Computed values

| Crystal | Space group | Case | Method | Mean distance to the nearest neighbour [Å] | Height between the outermost atoms [Å] | Lattice constant a [Å] |
|---|---|---|---|---|---|---|
| MoSeTe | #160 | free-standing 2D crystal, layer number N = 1 | PBE+D3(BJ) | 2.596 | 3.494 | 3.387 |